formula & system & method & remark & result \\
\hline
amorphous In-Zn oxide (In:Zn = 5:1) & O atom (neighbours Zn at 1.88 Å (which has 4 O), Zn at 1.97 Å (4 O), In at 2.06 Å (4 O); H at 2.29 Å; 2.29 Å from the defect) with the most spin in its sphere at interstitial H (charge 0; as H on metal; nearest metals Zn at 1.7 Å, In at 2.1 Å, In at 3.0 Å, In at 3.1 Å and In at 3.2 Å) & HSE06 on r²SCAN geometries & a learned potential made the glass; the structure isn't a minimum in HSE06; this form is never the stable one in HSE06 & s-projected atomic spin population (PAW sphere) 0.007 electrons; α minus β p-electron population in the atom's PAW sphere 0.308 electrons \\
the reaction HI* + O* → OH* + I* on Si-terminated TaSi2(10-12) & - & harmonic transition-state theory on rev-vdW-DF2 & this method missed its lab check on barriers; the surface itself rearranges & log10(k$_{f}$/s⁻¹) at 200 °C, per site at unit coverages 11.9; log10(k$_{f}$/s⁻¹) at 300 °C, per site at unit coverages 12.0; log10(k$_{f}$/s⁻¹) at 400 °C, per site at unit coverages 12.0; log10 of the reverse rate coefficient in s⁻¹ per surface site at 300 °C, for unit coverages of the reacting species 5.8 \\
HF/H$_{3}$PO$_{4}$-induced Si–O scission in Si(OSiH$_{3}$)$_{2}$(OH)-OSiH$_{3}$ (a cluster mimicking SiO$_{2}$) in aqueous medium & associative mechanism, 3 additional explicit waters, preformed etchant complex at 1 mol/L & PBE0-D3(BJ)/SMD//B3LYP-D4 & this method missed its lab check; the change with temperature is unreliable & log10 k (Eyring, per bond, k in s⁻¹, 80 °C, 1 M preassociated etchant) 1.2; log10 k (Eyring, per bond, k in s⁻¹, 160 °C, 1 M preassociated etchant) 1.3 \\
an O vacancy near the interface of Al2O3 on cation-terminated In0.5Ga0.5As(001) & 3.3 Å into the amorphous Al2O3 from interface 2, the lower cation-terminated (001) face of In0.5Ga0.5As against Al2O3, at a site bonded to 3 Al & DFT-HSE06 & one site in one model; one charge is only metastable; a nearby site is lower; a lower state of another sort isn't counted; a lower structure may be missing; this method missed its lab check & (+2/+1) charge transition level above the VBM of In$_{0.5}$Ga$_{0.5}$As 1.86 eV; trap depth below the In$_{0.5}$Ga$_{0.5}$As conduction band edge, +2/+1 transition -1.34 eV; (+2/+1) charge transition level above the VBM of amorphous Al$_{2}$O$_{3}$ 3.94 eV; CTL (+2/+1) depth below the a-Al$_{2}$O$_{3}$ CBM 1.50 eV; (+2/0) charge transition level above the VBM of In$_{0.5}$Ga$_{0.5}$As 1.12 eV; trap depth below the In$_{0.5}$Ga$_{0.5}$As conduction band edge, +2/0 transition -0.60 eV \\
gas-phase reaction [BMe2(NH2)]2 → 2 BMe2(NH2) & - & ωB97M-V//PBE0-D3(BJ) & not checked against measurements & ΔH$_{diss}$ at 298 K 43.6 kJ/mol; ΔG$_{rxn}$ at 298 K and 1 bar -21 kJ/mol; ΔG$_{rxn}$ at 500 K and 1 bar -64 kJ/mol; ΔG$_{rxn}$ at 700 K and 1 bar -106 kJ/mol \\
gas-phase dissociative ionization e⁻ + SnCl2(NHMe2) → SnCl2⁺ + HNMe2 + 2 e⁻ & - & r²SCAN-D4//ωB97X-D3(BJ) & not checked against measurements & 0 K thermochemical threshold energy 11.00 eV \\
gas-phase reaction Mg(acac)2(PMe3) → Mg(acac)2 + PMe3 & acac: acetylacetonato & a collision-limit estimate on CCSD(T)//PBE0-D3(BJ) & not checked against measurements; at the collision or kT/h limit & log10 of the upper-bound first-order rate constant (s⁻¹) in the high-pressure limit at 200 °C 13.0 \\
wurtzite aluminium nitride & S$_\text{N}$-v$_\text{N}$ pair, in the energetically most favorable arrangement on its migration route & DFT-PBEsol & the pair may not be bound; a rival form or path lies close; not checked against measurements & V$_{rel}$ (q = +2, E$_{F}$ = VBM) 11.6 Å³; relaxation volume for q = +2, E$_{F}$ at the CBM 24.8 Å³ \\
bcc Mo Σ13 (431)[$\bar{1}$11] symmetric tilt grain boundary containing Re & A = 1.01 nm² per solute & DFT-PBEsol & only its sign in r2SCAN was checked against measurements & Rice-Wang embrittlement energy per solute atom, signed negative for embrittlers and positive for cohesion enhancers, solute at its lowest-energy site on either fracture surface 0.24 eV \\
H-terminated Si(001)-(2×1) with rebonded SB steps & reaction Si2H6(g) + H* → SiH3* + SiH4(g) (exchange with a surface group; the molecule's Si atom gives one of its own H atoms to the leaving group, and takes the surface's) at a surface Si atom that is rebonded to a step, cell cross-section 4.73 nm² parallel to the surface & ωB97M-V//r²SCAN+rVV10 with a CCSD(T) cluster correction & not checked against measurements & energy barrier measured from the adsorbed state 2.03 eV; transition-state energy relative to the separated reactants 1.50 eV; E$_{b}$,rev referenced to the adsorbed products 2.11 eV; E$_{a}$,overall incl. desorption (largest energy increase from any state to a later one) 2.03 eV \\
gaseous MoO2Cl2(PMe3) & - & PBE0-D3(BJ) & - & central-atom-to-ligand Mo-O distance 1.680 Å; shortest Mo-Cl bond in the coordination sphere of the central atom 2.302 Å; maximum centre–ligand Mo–Cl bond distance 2.376 Å; central-atom-to-ligand Mo-P distance 2.555 Å; IAO atomic charge at the Mo center 1.48 e; net Bader charge on the Mo center 2.41 e \\
amorphous oxide with a metal composition of In:Ga:Zn = 2:2:1 & In atom (bonded to 6 O at 2.06 to 2.32 Å), quenched structure 3, no defects & DFT-r2SCAN & such values missed their lab check, which had only other elements; a learned potential made the glass & ¹¹⁵In nuclear quadrupole coupling constant (C_Q) -263 MHz; EFG tensor asymmetry 0.62 \\